First-principles data

1. unsupported 6-cation-layer HfO2 (-111) slab cleaved from the monoclinic P21/c phase, bare slab, 2 Dy_Hf + 1 V_O per 44 Å² cell, Dy in the topmost cation layer: r2SCAN+rVV10 (remark: not checked against measurements) solution energy (taking up bixbyite Dy2O3 and giving off monoclinic HfO2) -0.407 eV per Dy, change in vacuum-level discontinuity on dopant incorporation (surface near the dopants minus remote surface) -1.09 eV